compound  space group  method  result
Pb3Zn2Te5  I-4m2  PET-OMat-S (machine-learned potential)  formation energy from the elements -0.28 eV/atom
TiTaWRu  P4mm  DFT (r2SCAN)  phonon-limited basal-plane resistivity at 300 K 9.020 micro-ohm cm; phonon-induced electrical resistivity in the c direction at 300 K 12.45 micro-ohm cm; electron-phonon coupling strength λ 0.301; electron mean free path at 300 K 12.22 nm